Computed values

compound	system	functional	remark	solution energy of Mg taking up rock-salt MgO and giving off monoclinic ZrO$_{2}$ [eV per Mg]
freestanding (001)-oriented ZrO$_{2}$ thin film 6 cation layers thick, cut from the ferroelectric orthorhombic Pca2_1 phase	polar axis c, 1×2 cell, with 2 × (OH⁻ added on the positive face and H⁺ added on the negative face), doped with 1 Mg for Zr and 1 O vacancy per 53 Å² cell, dopants in the outermost cation layer at the polarization's positive face	LDA on r2SCAN+rVV10 geometries	not checked against measurements; the doped film is only metastable; includes a lasting rearrangement of the host	0.601